{"formula": "H-terminated Si(111) (one H per surface Si atom)", "case": "etch step (*Si)3Si(OH) + HF(g) → (*Si)2SiF(OH) + *SiH (HF breaking the Si-Si back bond), 1.15 nm² cell", "xc": "HSE06-D3(BJ)//r2SCAN+rVV10", "remark": "not checked against measurements", "pre-reaction adsorption energy (negative = favorable) [eV]": -0.43, "E(product) − E(separated reactants) [eV]": -0.35}
{"formula": "bare β-Si3N4(0001)", "case": "reaction Hf(NMe2)4 → Hf(NMe2)3* + NMe2* (dissociative adsorption), 1.50 nm² cell", "xc": "rev-vdW-DF2//r2SCAN+rVV10", "remark": "not checked against measurements", "adsorption energy prior to reaction, negative for binding [eV]": -5.61}
{"formula": "Si₀.₅Ge₀.₅(100)-2×1 capped with one H per dimer atom", "case": "etch step (*Ge)2(*GeH)SiH + HF(g) → (*Ge)2SiHF + *GeH2 (HF breaking the Si-Ge dimer bond), at a site where one Si atom starts bonded to H at 1.49, Ge at 2.38, Ge at 2.39, Ge at 2.44 Å, 1.22 nm² cell", "xc": "rev-vdW-DF2//r2SCAN+rVV10", "remark": "not checked against measurements; one random arrangement of the alloy", "pre-reaction adsorption energy, negative for a bound state [eV]": -0.18, "E(product) − E(separated reactants) [eV]": -1.03}
{"formula": "Si(001)-(2×1) with spectator H adatoms and a single Sb atom buried directly below the reaction site", "case": "reaction SiHCl3(g) → SiHCl2* + Cl* (dissociative adsorption) at the two atoms of one dimer (bare Si and bare Si), 2.36 nm² cell", "xc": "r2SCAN+rVV10", "remark": "not checked against measurements", "adsorption energy prior to reaction, negative for binding [eV]": -0.37, "energy of the product relative to the separated reactants [eV]": -1.51}
{"formula": "otherwise H-terminated 4H-SiC(0001) with bilayer steps", "case": "reaction H(g) + CH3* → CH2* + H2(g) (abstraction by a radical) at a surface C atom at a step's edge, a neighbouring C bears H, 2.62 nm² cell", "xc": "ωB97M-V//r2SCAN+rVV10", "remark": "not checked against measurements", "adsorption energy prior to reaction, negative for binding [eV]": 0.06, "reaction energy from separated reactants to separated products [eV]": -0.35, "E(adsorbed products) − E(separated reactants), before desorption [eV]": -0.38, "desorption energy E_des (gaseous product) [eV]": 0.04}
{"formula": "otherwise H-covered Si0.75Ge0.25(001)-2×1, strained to the lattice of Si (−1.0%)", "case": "reaction SiH2Cl2(g) → SiH2Cl* + Cl* (dissociative adsorption) at the two atoms of one dimer (bare Ge and bare Ge), 2.36 nm² cell", "xc": "HSE06-D3(BJ)//r2SCAN+rVV10", "remark": "not checked against measurements; one random arrangement of the alloy", "adsorption energy prior to reaction, negative for binding [eV]": -0.53, "energy of the product relative to the separated reactants [eV]": -1.83}
{"formula": "hydroxylated (0001) surface of α-quartz SiO₂ with 9.7 geminal silanol groups nm⁻²", "case": "etch step (*O)Si(OH)3 + HCOOH(g) → *OH + Si(OCHO)(OH)3(g) (HCOOH breaking the last Si-O back bond; once the site has reacted with 1 H2O), 1.44 nm² cell", "xc": "ωB97M-V//r2SCAN+rVV10 with a CCSD(T) cluster correction", "remark": "not checked against measurements", "pre-reaction adsorption energy, negative for a bound state [eV]": -0.69, "reaction energy from the separated reactants to the separated products [eV]": 0.99, "energy of the adsorbed products relative to the separated reactants, before desorption [eV]": -0.16, "desorption energy of the product molecule [eV]": 1.15}
{"formula": "H-terminated Ge(110) (one H per surface Ge atom)", "case": "etch step (*Ge)(*GeH)2GeH + HF(g) → (*Ge)(*GeH)GeHF + *GeH2 (HF breaking the Ge-Ge chain bond), 1.36 nm² cell", "xc": "rev-vdW-DF2//r2SCAN+rVV10", "remark": "not checked against measurements", "pre-reaction adsorption energy (negative = favorable) [eV]": -0.15, "E(product) − E(separated reactants) [eV]": 0.60}
{"formula": "uncovered InAs(110) surface", "case": "reaction SiMe3(NMe2) → SiMe3* + NMe2* (dissociative adsorption), 1.57 nm² cell", "xc": "RPBE//r2SCAN+rVV10", "remark": "not checked against measurements", "adsorption energy prior to reaction, negative for binding [eV]": 0.31, "energy of the product relative to the separated reactants [eV]": 1.00}
{"formula": "GaN(0001) surface with spectator H adatoms away from the reaction site", "case": "reaction GaCH3(g) + NH2* → NH(GaH(CH3))* (insertion in a surface bond) at a surface Ga atom, H on three top atoms in four, a neighbouring Ga bears H, 1.05 nm² cell", "xc": "ωB97M-V//r2SCAN+rVV10", "remark": "not checked against measurements; the surface rearranged as it relaxed", "adsorption energy prior to reaction, negative for binding [eV]": -2.85, "energy of the product relative to the separated reactants [eV]": -1.90}
{"formula": "fluorinated wurtzite ZnO (101̄0) surface with an F coverage of 11.9 nm⁻²", "case": "ligand transfer F* + B(CH3)3 → CH3* + BF(CH3)2, which hands CH3 to a top Zn atom (originally bonded to 4 F and 1 O), 1.34 nm² cell", "xc": "RPBE//r2SCAN+rVV10", "remark": "not checked against measurements; the surface is metastable, as it has a lower form", "pre-reaction adsorption energy, negative for a bound state [eV]": 0.48, "reaction energy from the separated reactants to the separated products [eV]": -0.08, "energy of the adsorbed products relative to the separated reactants, before desorption [eV]": 0.34, "desorption energy of the product molecule [eV]": -0.41, "ΔE_rxn (separated reactants → separated products, lowest-energy surface configuration found) [eV]": -0.32}
{"formula": "HfO₂(001) (monoclinic phase, bare surface)", "case": "etch step PF3(g) → F (on 2 Hf) + PF2 (on 1 Hf and 1 O) (PF3 breaking its P-F bond), 1.06 nm² cell", "xc": "rev-vdW-DF2//r2SCAN+rVV10", "remark": "not checked against measurements; the surface is metastable, as it has a lower form", "pre-reaction adsorption energy, negative for a bound state [eV]": -0.65, "E(product) − E(separated reactants) [eV]": -2.78}
{"formula": "bixbyite-structure Y₂O₃(111) surface hydroxylated with 3.1 bridge-bonded OH per nm²", "case": "reaction O-H* + MoO2Cl2 → O-MoO2Cl* + HCl (first ligand exchange), 1.94 nm² cell", "xc": "HSE06-D3(BJ)//r2SCAN+rVV10", "remark": "not checked against measurements", "adsorption energy prior to reaction, negative for binding [eV]": -3.11, "reaction energy from separated reactants to separated products [eV]": -1.33, "E_rxn at the most stable site found (separated products vs. separated reactants) [eV]": -1.65, "E(adsorbed products) − E(separated reactants), before desorption [eV]": -1.78, "desorption energy E_des (gaseous product) [eV]": 0.45}
{"formula": "Al₂O₃(0001) (α phase, bare surface)", "case": "etch step *Al + *OH + HCl(g) → *Al-Cl + H2O(g) (HCl turning OH into H2O; once the site has reacted with 1 HCl), 1.37 nm² cell", "xc": "HSE06-D3(BJ)//r2SCAN+rVV10", "remark": "not checked against measurements", "pre-reaction adsorption energy, negative for a bound state [eV]": -0.94, "reaction energy from the separated reactants to the separated products [eV]": 0.59, "energy of the adsorbed products relative to the separated reactants, before desorption [eV]": -0.88, "desorption energy of the product molecule [eV]": 1.47}
{"formula": "bare (100) facet of NiO", "case": "etch step *Ni + *OH + HBr(g) → *Ni-Br + H2O(g) (HBr turning OH into H2O; once the site has reacted with 1 HBr), 1.38 nm² cell", "xc": "rev-vdW-DF2//r2SCAN+rVV10", "remark": "not checked against measurements; no Hubbard U", "pre-reaction adsorption energy, negative for a bound state [eV]": -0.56, "reaction energy from the separated reactants to the separated products [eV]": -0.76, "energy of the adsorbed products relative to the separated reactants, before desorption [eV]": -0.39}
{"formula": "α-AlF₃(011̄2) + 1 AlF₃", "case": "ligand transfer F* + SiHCl(CH3)2 → Cl* + SiHF(CH3)2, which hands Cl to the added Al atom (originally bonded to 5 F), 1.92 nm² cell", "xc": "ωB97M-V//r2SCAN+rVV10", "remark": "not checked against measurements", "pre-reaction adsorption energy, negative for a bound state [eV]": -1.05, "reaction energy from the separated reactants to the separated products [eV]": 0.13, "energy of the adsorbed products relative to the separated reactants, before desorption [eV]": -0.18, "desorption energy of the product molecule [eV]": 0.32, "ΔE_rxn (separated reactants → separated products, lowest-energy surface configuration found) [eV]": -0.09}
{"formula": "hydroxylated β-Ga2O3(010), with 5.8 terminal OH and 5.8 bridging OH per nm²", "case": "reaction O-H* + Hf(NEtMe)4 → O-Hf(NEtMe)3* + HNEtMe (first ligand exchange), 1.37 nm² cell", "xc": "RPBE//r2SCAN+rVV10", "remark": "not checked against measurements", "adsorption energy prior to reaction, negative for binding [eV]": 1.16, "reaction energy from separated reactants to separated products [eV]": -0.22, "E_rxn at the most stable site found (separated products vs. separated reactants) [eV]": -0.13, "E(adsorbed products) − E(separated reactants), before desorption [eV]": 0.67, "desorption energy E_des (gaseous product) [eV]": -0.88}
{"formula": "unpassivated monoclinic ZrO₂(1̄11) surface", "case": "reaction HfCl4 → HfCl3* + Cl* (dissociative adsorption), 1.33 nm² cell", "xc": "HSE06-D3(BJ)//r2SCAN+rVV10", "remark": "not checked against measurements", "adsorption energy prior to reaction, negative for binding [eV]": -3.71, "energy of the product relative to the separated reactants [eV]": -3.42, "E_rxn at the most stable site found (product vs. separated reactants) [eV]": -3.71}